Simulation summary

[DFT (r2SCAN)] LuZrPt₃Au (space group Cm): average DOS within approximately ±0.4 eV of the Fermi level = 0.428 states/eV per atom
[PW91] (110)-oriented CsCl-type HfOs surface, 6.8 Å thick layer: theoretical band gap E_g = 0.00 eV
[DFT (LDA)] In5P4As (space group R3m) (remark: doubtful: it includes the strain energy of another functional's geometry): formation energy from the elements = -0.19 eV atom⁻¹
[DFT-PBEsol] Al₄P₂AsSb (space group Cm) (remark: doubtful: it includes the strain energy of another functional's geometry): formation energy from the elements = -0.37 eV atom⁻¹
[PBE+D3(BJ)] LiAuI4 (space group P21/c), sheet, 1 layer (remark: doubtful): electron effective mass m* = 1.37 m₀
[SevenNet-l3i5 (machine-learned potential)] TiCr3Fe4S8 (space group P-3m1) (remark: not the ground state; doubtful: it relaxed to a cell whose proportions differ from the given one's by over 8%): K_0 = 136 GPa
[DFT-PBEsol] Al₃As₂Sb (space group I-4m2) (remark: doubtful): ε_∞ (isotropic average) = 10.61, mean long-wavelength refractive index = 3.257
[DFT-PBEsol] Co4GeSi3 (space group R3), neutral Ge vacancy, 32-atom cell: mean outward relaxation of the nearest neighbours around the defect = -0.046 Å, largest displacement magnitude among host-lattice atoms = 0.113 Å
[CHGNet 0.3.0 (machine-learned potential)] BaSrTi2O6 (space group I4mm) (remark: doubtful: the cell and its end members may not have kept one structure): mixing enthalpy with respect to P4mm BaTiO₃ and P4mm SrTiO₃ = 3.069 meV atom⁻¹
[DFT-PBEsol] (100)-oriented GeSi₂C₂Sn surface (space group Imm2), 9.3 Å thick layer: work function Φ = 4.39 eV
[MACE-MPA-0+D3(BJ) (machine-learned potential)] BiSb3Te6 (space group Pm) (remark: without LO-TO splitting): ω_max(Γ) = 172 cm-1
[DFT (r2SCAN)] Sr₂ZrRuO₆ (space group I4/m), F substituting for O (4-fold site), x_F = 16.7%: unit-cell edge length a = 5.732 Å, cell length c = 8.168 Å, mean dopant–neighbour distance over the 2 closest atoms = 2.206 Å, relative change in mean atomic volume = 2.846 %